amorphous mixed oxide of indium, gallium and zinc in the atomic proportions 2:2:1, Ga atom (bonded to 4 O; 3.86 Å from the defect) at interstitial H (charge +1; as a hydroxyl; nearest metals Ga at 2.4 Å, In at 2.5 Å, Ga at 2.7 Å, Ga at 2.8 Å and In at 3.2 Å) by DFT-r2SCAN (remark: such values missed their lab check; a learned potential made the glass) → nuclear quadrupole coupling constant C_Q of ⁷¹Ga 18.2 MHz, quadrupolar asymmetry parameter η_Q 0.74
amorphous InGaZnO4 of low density (5.53 g/cm³), Ga atom (bonded to 4 O; 3.51 Å from the defect) at interstitial H (charge -1; as a hydroxyl; nearest metals Zn at 2.4 Å, Ga at 2.5 Å, In at 2.5 Å, In at 2.8 Å and Ga at 3.2 Å) by DFT-r2SCAN (remark: such values missed their lab check; a learned potential made the glass; metals trap two of the electrons, and in HSE06 such forms are almost never as stable as charge +1; includes a lasting rearrangement of the glass) → nuclear quadrupole coupling constant C_Q of ⁷¹Ga -10.9 MHz, quadrupolar asymmetry parameter η_Q 0.52
amorphous In-Ga-Zn oxide (In:Ga:Zn = 1:3:6), Ga atom (bonded to 4 O at 1.81 to 1.93 Å), defect-free, quenched sample 3 by LAK on r2SCAN geometries (remark: such values missed their lab check; a learned potential made the glass) → nuclear quadrupole coupling constant C_Q of ⁷¹Ga 23.2 MHz
amorphous mixed oxide of indium, gallium and zinc in the atomic proportions 3:1:2, Ga atom (bonded to 4 O; to 5 O without the defect; 2.28 Å from the defect) at an O vacancy holding two H (charge 0; as two H on metals; the missing O was bonded to 2 In, 1 Ga and 1 Zn; nearest metals In at 2.1 Å, In at 2.1 Å, Ga at 2.3 Å, Zn at 2.8 Å and Ga at 3.3 Å) by LAK on r2SCAN geometries (remark: such values missed their lab check; a learned potential made the glass; includes a lasting rearrangement of the glass) → nuclear quadrupole coupling constant C_Q of ⁷¹Ga 15.0 MHz
amorphous mixed oxide of indium, gallium and zinc in the atomic proportions 2:1:1, Ga atom (bonded to 4 O at 1.82 to 1.94 Å), defect-free, quenched sample 5 by DFT-r2SCAN (remark: such values missed their lab check; a learned potential made the glass) → nuclear quadrupole coupling constant C_Q of ⁷¹Ga -21.2 MHz, quadrupolar asymmetry parameter η_Q 0.49
amorphous In-Ga-Zn oxide (In:Ga:Zn = 1:3:2), Ga atom (bonded to 4 O; 3.63 Å from the defect) at an O vacancy (charge 0; the missing O was bonded to 1 In, 1 Ga and 2 Zn; nearest metals Ga at 1.4 Å, Zn at 1.4 Å, In at 2.5 Å, Zn at 2.7 Å and Zn at 3.4 Å) by LAK on r2SCAN geometries (remark: such values missed their lab check; a learned potential made the glass; the sign means little, as η is near 1) → nuclear quadrupole coupling constant C_Q of ⁷¹Ga 12.8 MHz
amorphous mixed oxide of indium, gallium and zinc in the atomic proportions 4:1:1, Ga atom (bonded to 5 O at 1.85 to 2.13 Å), defect-free, quenched sample 4 by DFT-r2SCAN (remark: such values missed their lab check; a learned potential made the glass; the sign means little, as η is near 1) → nuclear quadrupole coupling constant C_Q of ⁷¹Ga 13.6 MHz, quadrupolar asymmetry parameter η_Q 0.98
amorphous mixed oxide of indium, gallium and zinc in the atomic proportions 1:2:1, Ga atom (bonded to 4 O; 3.42 Å from the defect) at an O vacancy holding two H (charge +2; as one H on metal and a hydroxyl; the missing O was bonded to 2 In, 1 Ga and 1 Zn; nearest metals Zn at 2.0 Å, Ga at 2.1 Å, In at 2.5 Å, In at 2.9 Å and Ga at 3.2 Å) by HSE06 on r2SCAN geometries (remark: such values missed their lab check; a learned potential made the glass) → nuclear quadrupole coupling constant C_Q of ⁷¹Ga 8.9 MHz